{"formula": "rhombohedral As1 Br1 Mo1", "sg": "R3m", "case": "pressure: 0.5 GPa", "xc": "PBE+D3(BJ)", "cell volume per atom [A^3/atom]": 19.6}
{"formula": "orthorhombic Br3 Cs2 I3 Pb2", "sg": "Cmmm", "case": "under biaxial strain of +1.5% in the (010) plane", "xc": "SevenNet-0 (machine-learned potential)", "cell volume per atom [A^3/atom]": 49.2}